Calculated properties

## SrBaTi2O6 in P4/mmm
rigid-ion Morse (force field) results
lowest optical phonon at the zone centre (negative if imaginary): 113.4 cm⁻¹

## MoW in No. 65, +0.8% [001] uniaxial strain
PBE results
lowest optical phonon at the zone centre (negative if imaginary): 135.1 cm⁻¹

## Ga2NP in P3m1, -1.2% uniaxial strain along [0001]
r2SCAN results
lowest optical phonon at the zone centre (negative if imaginary): 93.27 cm⁻¹

## Ga6As2PSb3 in No. 157, fixed Al6As2PSb3 cell
SevenNet-l3i5 (machine-learned potential) results
lowest optical phonon at the zone centre (negative if imaginary): 59.41 cm⁻¹